Computed values

SevenNet-l3i5 (machine-learned potential) run on SiSn (P3m1) finished: GH = 21.90 GPa, modulus of elasticity (Hill average) = 58.21 GPa, elastic tensor component C11 = 85.75 GPa, elastic tensor component C12 = 39.69 GPa, elastic tensor component C13 = 40.87 GPa, elastic tensor component C33 = 96.21 GPa